First-principles data

Task: estimate the r²SCAN result for B(i) in alpha-quartz SiO2 in P3221 (net spin 1 μB at charge +2 and 0 μB at charge +1, in a metastable form at charge +1) (remark: one charge is never the lowest (negative U); this method missed its lab check).
Answer: E(2+/+) - E_VBM 2.80 eV and E_CBM - E(2+/+) 3.80 eV

Task: estimate the r²SCAN ΔSCF result for an O atom (bonded to 3 Hf at 2.06 to 2.17 Å; 2.7 Å from the defect's centre; 4.7 Å into the monoclinic HfO2(010) from the electrode's outer plane) at Ti on Hf's site (2.9 Å into the monoclinic HfO2(010) from the electrode's outer plane) in a stack of (010)-oriented monoclinic HfO2 between two (001)-oriented TiN electrodes with O added at an areal density of 7.5 nm⁻² (remark: atoms' shifts narrowly missed their lab check; one small model of the interface).
Answer: O 1s core-level shift relative to the same atom in the defect-free structure -0.26 eV

Q: What does r²SCAN+rVV10 give for free-standing Al2O3(010) (θ parent phase, C2/m, thickness of 12 cation layers) (indexed on a 11.8 × 2.9 × 5.6 Å cell, bare) (remark: not checked against measurements; the k-mesh can miss a band edge)?
A: The mean ionization potential (IP) of the top and bottom surfaces is 7.29 eV, the depth of the conduction band minimum below the vacuum level, averaged over both faces is 3.54 eV and the theoretical band gap (counting any surface states) is 3.75 eV.

Q: What does r²SCAN give for Li interstitial at an a-type TED in AlN in P63mc (Burgers vector 1/3⟨11-20⟩, line along [0001], glide plane (1-100), core structure: 4 ring, one defect per 10.0 Å of line) (remark: this method missed its lab check in Si; the clean core has a lower form, which was corrected for; the core shifts or is rebuilt, so it depends on the defects' spacing)?
A: The dislocation binding energy of the defect with charge +1, positive if attractive is 1.57 eV.

Q: What does HSE give for the (W(Hf)–Ga(Hf)) defect complex in ordered Hf0.5Zr0.5O2 in Pc (polar orthorhombic phase, Hf and Zr in alternate (001) planes, charge 0, spin 1/2, about C1 symmetry, nucleus: Ga with 6 O at 1.93 to 2.25 Å, part of the defect, 3.71 Å from the atom with the most spin)?
A: The ⁶⁹Ga nuclear quadrupole coupling eQV_zz/h is 9.52 MHz, the EFG asymmetry (Vxx − Vyy)/Vzz is 0.23 and the net unpaired spin inside the atomic Voronoi polyhedron is 0.000 electrons.

Q: What does transition-state theory on RPBE with r²SCAN+rVV10's prefactor give for an individual cobalt atom adsorbed on the (110) surface of molybdenum under an equibiaxial compressive strain of 3% (remark: not checked against measurements; functionals disagree on its spin)?
A: The single-path hopping rate in the most favourable direction at 25 °C is 59000 s⁻¹, the single-path hopping rate in the most favourable direction at 100 °C is 2e+06 s⁻¹, the single-path hopping rate in the most favourable direction at 250 °C is 1.1e+08 s⁻¹ and the single-path hopping rate in the most favourable direction at 400 °C is 1.1e+09 s⁻¹.

Task: estimate the binary-encounter-Bethe (BEB) theory on G0W0 levels//ωB97X-D3(BJ) result for gaseous CuFCl (name: chlorofluorocopper) (remark: not checked against measurements).
Answer: total electron-impact ionization cross section at 12 eV 0.0155 Å², total electron-impact ionization cross section at 15 eV 0.624 Å², total electron-impact ionization cross section at 20 eV 2.10 Å², total electron-impact ionization cross section at 30 eV 4.32 Å², total electron-impact ionization cross section at 50 eV 6.46 Å² and total electron-impact ionization cross section at 70 eV 7.19 Å²

Task: estimate the HSE result for regular Si-Si bond + 2 F, near the SiO2/Si0.75Ge0.25(001) interface (Si0.75Ge0.25 strained to Si) (1.5 Å into the Si0.75Ge0.25 from interface 1) (remark: one site in one model).
Answer: total spin magnetisation in charge state +2 0.00 Bohr magnetons

Task: estimate the r²SCAN-D4//ωB97X-D3(BJ) result for the reactant complex of the gas-phase oxidative addition Ru(tmm)(CO)2 + Cl2 → Ru(tmm)Cl2(CO)2 (singlet; tmm: trimethylenemethane) (remark: not checked against measurements).
Answer: ΔH(298 K) relative to separated reactants -84.7 kJ mol⁻¹

Q: What does DD-r²SCAN give for As on Si's site next to Sb on Si's site in diamond cubic Si in Fd-3m (net spin 1 μB at charge +1 and 0 μB at charge 0) (remark: it has rearranged away from the named sites; the pair isn't bound at some charges)?
A: The mass-weighted structural difference ΔQ = (Σ mi ΔR_i²)^½ between charge states +1 and 0 is 8.75 amu^½ Å and the max. atomic displacement, +1/0 is 0.88 Å.

Q: What does DD-RSH-CAM give for W(i) in ordered In0.5Al0.5P in P-4m2 (remark: a lower state may be missing; this method missed its lab check on levels)?
A: The zero-phonon line (ZPL) for hole capture at q = 0 is 1.37 eV, the relaxation energy for hole capture in charge state 0 is 0.18 eV, the mean energy of the phonons coupled to hole capture by a centre of charge 0 is 31 meV, the lower bound on the Huang–Rhys factor S for hole capture in charge state 0 is 5.9, the classical energy barrier for hole capture by multiphonon emission at charge 0 is 1.91 eV and the PL band maximum ħω_max for radiative capture of a VBM hole in charge state 0 is 1.18 eV.

Task: estimate the r²SCAN result for a Ga atom (bonded to 5 O; to 4 O without the defect; 3.38 Å from the defect) at an O vacancy with one H 2.2 Å away (charge -1; as H on metal; the missing O was bonded to 1 Ga and 3 Zn; the metals nearest to the vacant site are Zn at 1.5 Å, Zn at 1.9 Å, Zn at 2.1 Å, Ga at 2.3 Å and Ga at 3.4 Å) in amorphous Ga-Zn mixed oxide with a molar Ga-to-Zn ratio of 1:1 (remark: such values missed their lab check; a learned potential made the glass; the structure isn't a minimum in HSE06; metals trap two of the electrons).
Answer: gallium-71 quadrupolar coupling C_Q -16.1 MHz and electric-field-gradient (EFG) asymmetry η 0.74

Task: estimate the binary-encounter-Bethe (BEB) theory on G0W0 levels//ωB97X-D3(BJ) result for gaseous 4-ClC6H4NH2 (name: 4-chloroaniline) (remark: not checked against measurements).
Answer: electron energy E_max at peak ionization cross section 72 eV

Task: estimate the optB88-vdW//rev-vdW-DF2 result for CH3 loss from Al(acac)(CH3)2* giving Al(acac)(CH3)* + CH3* on Cu(111) (acac: acetylacetonate) (remark: this method puts whole depositions too far uphill).
Answer: ΔE of reaction with adsorbates at infinite separation -0.06 eV

Q: What does r²SCAN ΔSCF on r²SCAN+rVV10 geometries give for a surface Hf atom (bonded to 6 O, and to O of the adsorbate; 1.1 Å below the adsorbate-free surface's top heavy atom) beside intact adsorbed H2O on clean monoclinic HfO2(001) surface (coverage 0.95 per nm²) (remark: its lab check passed, but had no case like this; the surface is metastable, as it has a lower form; at best metastable, as a reacted form is lower; less sure for a transition metal in a compound)?
A: The ΔEB(Hf 4f7/2) relative to the substrate line is 0.14 eV, the initial-state contribution to the Hf 4f7/2 core-level shift relative to the substrate peak is -0.02 eV and the Hf 4f7/2 core-level shift from the substrate line (final-state part only) is 0.16 eV.

Task: estimate the DD-RSH-CAM result for interstitial Ta in Bi3SbTe6 in R-3m (an ordered alloy) (remark: a charge may not be stable; a lower state may be missing; spin-orbit coupling matters here, and is left out; less sure for a partly filled d or f shell; this method missed its lab check).
Answer: E(3+/2+) - E_VBM 0.28 eV, E_CBM - E(3+/2+) 0.28 eV, E(2+/+) - E_VBM 0.28 eV and E_CBM - E(2+/+) 0.28 eV

Q: What does r²SCAN+rVV10 give for the band of the bend of OH bonded to In and Zn (the higher in wavenumber of 2 such; one mode per cell) at the reacting site before the step O-H* + O-SiH2(NEt2)* → (O)2SiH2* + HNEt2 (earlier: SiH2(NEt2)2 binds at O-H and loses NEt2 as HNEt2) on a-InGaZnO4 (6.9 OH/nm²) (1.2 nm² cell) (remark: such values missed their lab check in r2SCAN+rVV10; one small patch, and a learned potential made the glass)?
A: The harmonic normal-mode frequency is 880 cm⁻¹ and the harmonic frequency with H replaced by D is 647 cm⁻¹.

Task: estimate the binary-encounter-Bethe (BEB) theory on G0W0 levels//ωB97X-D3(BJ) result for gaseous Ru(CO)2(CNMe) (name: dicarbonyl(methyl isocyanide)ruthenium) (remark: not checked against measurements).
Answer: total electron-impact ionization cross section at 50 eV 19.8 Å², total electron-impact ionization cross section at 70 eV 21.0 Å², total electron-impact ionization cross section at 100 eV 20.7 Å², total electron-impact ionization cross section at 200 eV 16.9 Å², total electron-impact ionization cross section at 500 eV 10.1 Å² and total electron-impact ionization cross section at 1000 eV 6.21 Å²

Task: estimate the detailed balance with unit sticking on rev-vdW-DF2 result for Ru(CO)5(ads) on RuAl(110) with Al/Ru termination (remark: this method missed its lab check on binding energies; a pose with a barely broken bond is lower; some starts fell apart, so it may be short-lived).
Answer: log10 of the rate constant for desorption in s⁻¹ at 200 °C -26.0, log10 of the rate constant for desorption in s⁻¹ at 300 °C -18.1 and log10 of the rate constant for desorption in s⁻¹ at 400 °C -12.6

Q: What does binary-encounter-Bethe (BEB) theory on G0W0 levels//ωB97X-D3(BJ) give for gaseous SiH2Cl (name: chlorosilyl radical) (remark: this method missed its lab check)?
A: The maximum of the total ionization cross section σ_ion(E) for electron collisions is 7.76 Å².

Task: estimate the ωB97M-V/SMD//B3LYP-D4 with no outer waters and a literature proton hydration energy result for the aqueous equilibrium [Co(C2H7NO)(H2O)4]³⁺ ⇌ [Co(C2H6NO)(H2O)4]²⁺ + H⁺ (ligand, in any protonation state: ethanolamine) (remark: this method missed its lab check; the method's mean absolute error on like measurements is 4.1 log units).
Answer: pKa (25 °C) -6.0 and standard free energy of reaction (ΔG°_r, 25 °C) -34.5 kJ mol⁻¹

Q: What does r²SCAN on r²SCAN+rVV10 geometries give for a free-standing (001) slab of polar orthorhombic (Pca21) Hf0.5Zr0.5O2 with 6 cation layers (polar axis c, Hf and Zr in alternate planes, 1×2 cell, with 2 × (OH⁻ added on the positive face and H⁺ added on the negative face), doped with 2 Sc for Hf and 1 O vacancy per 53 Å² cell, dopants in the middle layers) (remark: not checked against measurements; includes a rearrangement of a face)?
A: The E_sol, Sc from bixbyite Sc2O3, monoclinic HfO2 given off is 0.130 eV per Sc.

Q: What does PBEsol on r²SCAN geometries give for vacancy-assisted germanium migration in HfN in Fm-3m (on N's site, paired with a vacancy of N, rich limits set by the pure elements or spontaneous vacancies, ignoring other compounds) (remark: the same calculation in r2SCAN missed its lab check; diffusion in real samples may be far faster)?
A: The activation energy of diffusion with equilibrium vacancies, Hf-rich is 3.49 eV and the activation energy of diffusion with equilibrium vacancies, N-rich is 5.38 eV.

Q: What does r²SCAN+rVV10 give for the etch step *GaCl2 + Cl2(g) → *GaCl2-Cl + Cl (on 1 P), where Cl is shared with Ga (Cl2 splitting its Cl-Cl bond; once the site has reacted with 2 Cl2) on clean (110) facet of GaP (1.25 nm² cell) (remark: not checked against measurements; a barrierless path may exist; a higher saddle may lie on the way; a lower path may exist; the molecule first splits at other atoms; the saddle covers only a later part of the step)?
A: The activation energy Ea referenced to the path's starting point is 0.36 eV and the E(TS) − E(separated reactants) is -3.11 eV.

Task: estimate the HSE result for Sn on As's site in zinc-blende GaAs in F-43m (charge 0, spin 1/2, about C1 symmetry, nucleus: As with 4 Ga at 2.44 to 2.46 Å, 4.06 Å from the atom with the most spin) (remark: probably depends on the cell's size; sensitive to the k-mesh).
Answer: ⁷⁵As NQCC 15.1 MHz, EFG asymmetry (Vxx − Vyy)/Vzz 0.70, net unpaired spin inside the atomic Voronoi polyhedron 0.047 electrons, site-projected net spin of s character (PAW sphere) 0.001 electrons, net p-electron spin within the atom's projector augmented-wave sphere 0.027 electrons and d contribution to the site's PAW-sphere spin magnetisation 0.001 electrons

Q: What does r²SCAN+rVV10 give for beryllium and zirconium co-doped GaN, rocksalt phase, at 8.33% and 8.33% of the cation sites, respectively (stress-free, one quasi-random Ga40Be4Zr4N48 cell)?
A: The V per cation is 19.21 Å3.

Q: What does r²SCAN+rVV10 give for MeOH adsorbed on amorphous Ta2O5 with 4.7 OH per nm² (coverage 0.79 per nm², intact) (remark: one small patch, and a learned potential made the glass; the surface is metastable, as it has a lower form)?
A: The shortest O_ads–Ta_surf bond distance is 2.32 Å, the largest change in carbon-oxygen bond length on adsorption is 0.026 Å, the largest change in carbon-hydrogen bond length on adsorption is -0.009 Å and the largest change in oxygen-hydrogen bond length on adsorption is 0.005 Å.

Task: estimate the harmonic transition-state theory on RPBE//rev-vdW-DF2 result for the AlCl3* → AlCl2* + Cl* elementary reaction on Al-terminated Al3Ta ((110) facet) with an Cl precoverage of 8.6 per nm² (1.4 nm² cell) (remark: the surface itself rearranges; the layer rearranges into a higher form than its reference, and a lower one may exist; an adsorbed state may be short-lived; the layer has a lower arrangement that the search missed; the barrier may be far too high, as the path may not begin at the reactant's lowest pose; may include a further rebuilding of the surface; no saddle, and the path may rise further; may be too fast, as any rise to the separated fragments isn't counted; the reactant is unbound in this method, so this means little).
Answer: base-10 logarithm of the forward reaction rate constant in s⁻¹ at 200 °C -5.0, base-10 logarithm of the forward reaction rate constant in s⁻¹ at 300 °C -2.2 and base-10 logarithm of the forward reaction rate constant in s⁻¹ at 400 °C -0.2

Q: What does GGA-PBEsol give for Pca2₁ HfO2 with 6.25% Sc on cation sites, compensated by vacancies on 1.56% of O sites (clamped to the polar phase's (111) plane at +2% biaxial strain, in its own lowest orientation, one quasi-random Hf30Sc2O63 cell) (remark: not checked against measurements)?
A: The short lattice constant of the pseudocubic cell is 5.055 Å, the intermediate pseudocubic lattice parameter is 5.090 Å and the longest pseudocubic lattice parameter is 5.264 Å.

Q: What does r²SCAN give for an O atom (bonded to 2 In and 1 Zn; 2.70 Å from the defect) at an O vacancy holding one H (charge -1; as H on metal; the missing O was bonded to 3 In and 1 Zn; nearest metals In at 1.6 Å, In at 2.0 Å, Zn at 2.3 Å, In at 2.7 Å and In at 3.6 Å) in amorphous In-Zn mixed oxide with a molar In-to-Zn ratio of 1:3 (remark: not checked against measurements; a learned potential made the glass; it may ionize in a larger cell; metals trap two of the electrons, and in HSE06 such forms are almost never as stable as charge +1; without the cell's charged background, about 0.2 eV higher per unit of positive charge; with the core hole its sign may differ)?
A: The initial-state O 1s core-level binding energy shift relative to the O average in the defect-free film is -0.62 eV and the initial-state ΔBE(O 1s) vs. the same atom without the defect is -0.17 eV.

Task: estimate the RPBE on r²SCAN+rVV10 geometries result for one Re atom on free-standing monolayer 1H-WSe2 with two neighbouring empty Se columns (remark: the same calculation in r2SCAN+rVV10 missed its lab check).
Answer: relative energy of the permeation transition state (reference: isolated atom) -3.83 eV and energy of the penetration transition state referenced to the adatom on the pristine sheet -3.76 eV

Task: estimate the HISS result for Se(Zn) in zinc-blende ZnSe in F-43m (net spin 0 μB at charge +2 and 1 μB at charge +1) (remark: a lower electronic state was found; the carrier changes its orbital on the way; such barriers missed their lab check, and real ones can be far lower).
Answer: Marcus activation energy for electron capture by the defect in charge state +2 0.77 eV, classical hole-capture energy barrier from the crossing of the configuration-coordinate curves, initial charge +1 0.10 eV and Marcus-theory energy barrier to hole capture, initial charge +1 0.10 eV